Simulation summary

NaFeGe2O6 (C2/c), (001) surface, 10.5 Å film by DFT (r2SCAN) (remark: not the ground state) -> conduction band minimum below the vacuum level 6.30 eV